Simulation summary

crystal & space group & system & theory & ¹⁴N isotropic hyperfine coupling constant [MHz] & axial part b of the ¹⁴N hyperfine interaction (A∥ = a$_{iso}$ + 2b) [MHz] & ¹⁴N nuclear quadrupole coupling constant [MHz] & atomic spin population (Voronoi partitioning) [electrons] \\
\hline
wurtzite AlN & P6$_{3}$mc, #186 & Be$_{\mathrm{Al}}$–Mg$_{\mathrm{Al}}$, charge 0, spin 1, about C1 symmetry, nucleus: N with 1 Be at 1.70 Å, 2 Al at 1.92 to 1.95 Å and 1 Mg at 2.21 Å, 3.22 Å from the atom with the most spin & PBEsol on HSE06 geometries & 6.83 & 11.7 & 3.73 & 0.567 \\